At the HISS level, monoclinic YLu₃Sb₂Te₂ [No. 8] shows a DOS within ~0.4 eV of EF of 0.333 states/eV per atom and an alloy formation enthalpy from the R-3m parent compounds Y₂SbTe and Lu₂SbTe of -0.431 meV per atom.

According to r2SCAN-L, monoclinic Y₆In₂GaP₃ [No. 12] (biaxial ε∥ = +1%, (010) plane) has a DOS within ~0.4 eV of EF of 0.471 states/eV per atom, a strain energy Es of 1.349 meV per atom and a ⟨σ∥⟩ (tension positive) of 1.207 GPa.

At the HSE level, LaGdCo6B4 [P6/mmm] shows a DOS within ~0.4 eV of EF of 0.171 states/eV per atom, a spin polarization near the Fermi level of 13.65 % and a maximum spin magnetic moment on a single atom of 6.977 μB.

According to r²SCAN, trigonal NbTi₅C₆ [No. 164] has a DOS within ~0.4 eV of EF of 0.202 states/eV per atom.

At the revTPSS level, orthorhombic La₃SnO₂ [No. 69] shows a DOS within ~0.4 eV of EF of 0.433 states/eV per atom.

According to DFT-LDA, HfNi2Ga [Immm] has a DOS within ~0.4 eV of EF of 0.648 states/eV per atom.

At the optB86b-vdW level, orthorhombic Ba₂AuAgAs₂ [No. 38] shows a DOS within ~0.4 eV of EF of 0.119 states/eV per atom.

According to HSE, Ti8Al2BiSb [P-1] has a DOS within ~0.4 eV of EF of 0.589 states/eV per atom and a highest zone-center phonon frequency of the computed cell of 315.3 cm⁻¹.

According to HSE, Gd3ZrO [P-4m2] (-4.5% uniaxial strain along [001], other dimensions held) has a DOS within ~0.4 eV of EF of 0.643 states/eV per atom, a maximum spin magnetic moment on a single atom of 7.151 μB, a strain energy Es of 21.78 meV per atom and an axial stress under uniaxial loading (tensile positive) of -6.853 GPa.

According to TM, TaPt2 [I4/mmm] has a DOS within ~0.4 eV of EF of 0.397 states/eV per atom.

According to WC, rhombohedral HfTiN₂ [No. 166] has a DOS within ~0.4 eV of EF of 0.392 states/eV per atom.

According to LAK, ScTaAu8 [P4/m] has a DOS within ~0.4 eV of EF of 0.372 states/eV per atom.

At the r2SCAN+rVV10 level, trigonal Hg₃Mn₃Se₄Te₂ [No. 156] (remark: not the ground state) shows a DOS within ~0.4 eV of EF of 0.049 states/eV per atom, a spin polarization near the Fermi level of 57.07 % and a maximum spin magnetic moment on a single atom of 4.511 μB.

At the GGA-PBEsol level, tetragonal LaY [No. 123] shows a DOS within ~0.4 eV of EF of 1.451 states/eV per atom, a G_VRH of 20.73 GPa, a modulus of elasticity (Hill average) of 51.71 GPa, a highest zone-center phonon frequency of the computed cell of 124.7 cm⁻¹, a ν_VRH of 0.247 and a longitudinal sound velocity vl (polycrystalline) of 3.274 km/s.

According to optB88-vdW, Sr4Ir4CdInSi2 [I4mm] has a DOS within ~0.4 eV of EF of 0.415 states/eV per atom.

According to GGA-PBEsol, cubic AuGeSb [No. 198] (at the lattice parameters of AuSnSb) has a DOS within ~0.4 eV of EF of 0.474 states/eV per atom.